Computed values

According to RPA@r2SCAN, the Sc-V-Ir compound ScVIr6 in P4/mmm, #123 has an energy relative to the composition-weighted average of VIr3 and ScIr3 in their Pm-3m forms of -17.98 meV per atom.